Simulation summary

compound  symmetry  case  theory  result
tetragonal ZnHg<sub>2</sub>SnTe<sub>4</sub>  P-4m2, tetragonal  -  HSE06  calculated band gap E<sub>g</sub> 0.47 eV
orthorhombic Al<sub>6</sub>NiRhCo<sub>4</sub>  Imm2, orthorhombic  +1% [001] uniaxial strain, lateral dimensions fixed  r2SCAN  density of states N(E) averaged over approximately E<sub>F</sub> ± 0.4 eV 0.349 states/eV per atom; spin polarization ratio near the Fermi energy 36.77 %; maximum spin magnetic moment on a single atom 0.717 μB
cubic Ti2CoMg  F-43m, #216  -  PET-OMat-S (machine-learned potential)  atomic volume 15.3 Å^3/atom
trigonal B<sub>2</sub>Al<sub>2</sub>NP<sub>3</sub>  P3m1, trigonal  -  SevenNet-0 (machine-learned potential)  atomic volume 13.6 Å^3/atom